Compound & Symmetry & Method & Result \\
\hline
Sn3PbO6 & R3 & r2SCAN meta-GGA & formation energy per atom -1.35 eV atom⁻¹ \\
Zr$_{8}$CN & Fm-3m, No. 225 & DFT (PBEsol) & ν$_{H}$ 0.282; longitudinal sound speed in the polycrystalline material 5.923 km/s; aggregate shear-wave velocity V$_{S}$ 3.264 km/s; elastic-constant Debye temperature T$_{D}$ 407.7 K \\